Simulation summary

Q: What does DFT-PBE give for a neutral N vacancy (next to 3 Ge) in Ge3Si3N8 (space group R3) (28-atom cell)?
A: The calculated widest gap near the Fermi level is 1.597 eV and the calculated gap between filled and empty levels is 0.000 eV.

Task: estimate the PET-OMAD-S (machine-learned potential) result for substitutional Al on the Sn site (Al<sub>Sn</sub>) (12-fold site) in quasi-skutterudite Ca<sub>3</sub>Rh<sub>4</sub>Sn<sub>13</sub> (substituted fraction x = 1/26).
Answer: substitution energy 0.3 eV

Q: What does DFT (r2SCAN) give for ordered Ge<sub>0.5</sub>Si<sub>0.5</sub>O<sub>2</sub> (space group No. 20)?
A: The calculated smallest direct gap is 5.115 eV.

Task: estimate the DFT-PBE result for substitutional Mo on the Nb site (Mo<sub>Nb</sub>) (site 2 of 4) in ordered Ta<sub>0.25</sub>Nb<sub>0.75</sub>Sb (space group No. 8) (substituted fraction x = 1/12).
Answer: calculated gap between filled and empty levels 0.000 eV

Q: What does DFT-PBEsol give for Mn<sub>2</sub>AlB<sub>2</sub> MAB phase?
A: The magnetic moment is 0.1 μB per atom.

Task: estimate the r2SCAN+rVV10 result for substitutional Ni on the Cu site (Ni<sub>Cu</sub>) (12-fold site) in cuprostibite (Cu<sub>2</sub>Sb) (doped at 1 in 16, biaxially strained by -1.5% in the (001) plane) (remark: doubtful: it includes the strain energy of another functional's geometry).
Answer: substitution energy -0.4 eV

Task: estimate the DFT-PBEsol result for NbNiAl<sub>2</sub> (space group No. 119).
Answer: density of states within about 0.2 eV of the Fermi level 0.872 states/eV per atom and mean Fermi velocity 2.856 10⁵ m/s

In the lab, bulk Si3N4 (c (cubic), Fd-3m) shows a band gap of 4.8 eV.
Q: What does HSE06@PBE give for a β-Si<sub>3</sub>N<sub>4</sub>(0001) slab (4.4 Å thick film)?
A: The calculated smallest direct gap is 2.782 eV.